Simulation summary

Compound; System; Method; Remark; Reaction energy of the ligand's uptake [eV]
(-111) crystal plane of beta-phase ZrF4, as a surface; reaction ZrI2* + F* + SiI4(g) → ZrI3* + SiFI3(g) at a top Zr atom (originally bonded to 6 F), 1.80 nm^2 surface supercell; ωB97M-V//r2SCAN+rVV10; not checked against measurements; 0.02
fluorinated monoclinic ZrO2(-111), with 18.0 F per nm²; "reaction Zr(C2H5)3* + F* + C2H6(g) → Zr(C2H5)4* + HF(g) at a top Zr atom (originally bonded to 6 F; already out on the surface, 6.4 Å from its lattice site), in a rebuilt form of the surface, 1.33 nm² cell"; ωB97M-V//r2SCAN+rVV10; "not checked against measurements; includes a rearrangement of the surface; the surface has many rebuilt forms, and lower ones may exist; the surface is metastable, as it has a lower form"; 3.20
sixfold-coordinated site on ScF3(100); reaction Sc(NMe2)* + F* + Ga(NMe2)3(g) → Sc(NMe2)2* + GaF(NMe2)2(g) at a top Sc atom (originally bonded to 6 F), 1.62 nm^2 surface supercell; r2SCAN+rVV10; "not checked against measurements; a state may be metastable"; 0.61
(0001) LaF3 surface; reaction La(SCH3)2* + F* + CH3SH(g) → La(SCH3)3* + HF(g) at a top La atom (originally bonded to 9 F), 1.33 nm^2 surface supercell; rev-vdW-DF2//r2SCAN+rVV10; not checked against measurements; 0.79
LaCl3(10-10); reaction La(acnac)* + Cl* + Hacnac(g) → La(acnac)2* + HCl(g) (acnac = 4-iminopent-2-en-2-olate) at a top La atom (originally bonded to 8 Cl), 1.96 nm² cell; r2SCAN+rVV10; not checked against measurements; 0.04
surface-fluorinated α-Al2O3(0001), 10.2 F nm⁻²; reaction Al* + F* + CH4(g) → Al(CH3)* + HF(g) at a top Al atom (originally bonded to 3 F and 3 O), 1.37 nm² cell of a rebuilt version of the surface; RPBE//r2SCAN+rVV10; "not checked against measurements; a state may be metastable; the surface has many rebuilt forms, and lower ones may exist"; 1.71
(-111) HfF4 surface; reaction HfH2* + F* + SiH4(g) → HfH3* + SiH3F(g) at a top Hf atom (originally bonded to 6 F), 1.78 nm^2 surface supercell; HSE06-D3(BJ)//r2SCAN+rVV10; not checked against measurements; 0.79
clean MgO(100) slab; reaction MgCl2* + en(g) → MgCl2(en)* (en = ethylenediamine) at a top Mg atom (originally bonded to 5 O), 1.41 nm^2 surface supercell; HSE06-D3(BJ)//r2SCAN+rVV10; "not checked against measurements; a state may be metastable"; -1.67